DFT results

Crystal; Symmetry; System; Method; Remark; ω_max(Γ) [cm^-1]
ordered Ge0.5Si0.5O2; F-43m, #216; -; DFT-PBEsol; without LO-TO splitting; 1140
TaMoCo; I4mm, #107; -; EAM (force field); "doubtful: it relaxed to a cell whose proportions differ from the given one's by over 8%; without LO-TO splitting"; 215
DyCu2Pb; Fm-3m, #225; -; MACE-MPA-0 (machine-learned potential); without LO-TO splitting; 128
Ba3CaSe4; P4/mmm; -; PET-OMat-S (machine-learned potential); without LO-TO splitting; 182
cadmium(II) bromide; -; two-dimensional structure, uniaxial strain ε_yy = +1%, y in-plane and ⊥ shortest lattice vector; BLYP; without LO-TO splitting; 160
NbAu; P4/mmm, #123; -; DFT (LDA); without LO-TO splitting; 195
Cd2HgS2Se; Imm2, #44; -; DFT-PBEsol; without LO-TO splitting; 281
Sb3Al5PAs7; R3m, #160; -; MACE-MPA-0 (machine-learned potential); without LO-TO splitting; 427
W2Ru7Co; P3m1, #156; -; PET-OMat-S (machine-learned potential); without LO-TO splitting; 248
Nb11Ru; Immm, #71; -; MACE-MPA-0 (machine-learned potential); without LO-TO splitting; 225
FeCu2Ga; P4/mmm, #123; -; PET-OMat-S (machine-learned potential); without LO-TO splitting; 258
RuMo4Ni; P3m1; -; SevenNet-0 (machine-learned potential); without LO-TO splitting; 237
Hf2Ga2C; R-3m, #166; -; hybrid DFT (HSE06); without LO-TO splitting; 633
hunchunite (Au2Pb); -; (001) in-plane biaxial strain of -0.5%; EAM (force field); without LO-TO splitting; 129
LuSc2ZnN; P4/mmm, #123; -; PBEsol+U+D3(BJ); without LO-TO splitting; 497
KAg2PCl6; R3, #146; -; SevenNet-0+D3(BJ) (machine-learned potential); "doubtful: it relaxed to a cell whose proportions differ from the given one's by over 8%; without LO-TO splitting"; 452
Si2H2Cl4; P2_1/c, #14; -; HSE06+D3; without LO-TO splitting; 2280
CaTiRhP2; I-4m2, #119; -; MACE-MPA-0 (machine-learned potential); without LO-TO splitting; 265
carbon ditelluride; Cmce, #64; at 3 GPa; rVV10; without LO-TO splitting; 994
C5H7N11O6; P-1, #2; at 1 GPa; rVV10; without LO-TO splitting; 3401
CdSn3TeSe3; Amm2, #38; -; PET-MAD-S 1.6 (machine-learned potential); without LO-TO splitting; 157
Pb5HgSe3Te3; P3m1, #156; -; MACE-MPA-0 (machine-learned potential); without LO-TO splitting; 153
Nb11Mo; Immm, #71; -; DFT-PBEsol; without LO-TO splitting; 228
LuInSn2; P4/nmm, #129; -; DFT-PBEsol; without LO-TO splitting; 142